Simulation summary

HSE06-D3(BJ)//r2SCAN+rVV10 run on (100) face of silicon in the 2×1 reconstruction, with each dimer passivated by one NH2 and one H and NH2 confined to one side of the row, etch step (*Si)2(*SiH)Si(NH2) + H2O(g) + H2O(g) → (*Si)2Si(NH2)(OH) + *SiH2 + H2O(g) (H2O breaking the Si-Si dimer bond, with a second H2O as the proton's relay), cell area 1.18 nm² (remark: r2SCAN+rVV10 missed its lab check on barriers; the saddle may be that of another motion) finished: activation barrier (from the adsorbed state) = 1.69 eV, transition-state energy (relative to the separated reactants) = 0.60 eV, reverse barrier (from the adsorbed products) = 1.96 eV
RPBE//r2SCAN+rVV10 run on otherwise hydrogen-terminated Ge(001) 2x1 surface, reaction C2H5* → H* + C2H4(g) (β-hydride elimination; the group's β H atom goes to the Ge atom that bore the alkyl) at the two atoms of one dimer (Ge-C2H5 and Ge-H), 2.56 nm² supercell (remark: not checked against measurements; a lower path may exist; other bonds change too) finished: activation barrier = 3.16 eV, reverse barrier (from the adsorbed products) = 1.05 eV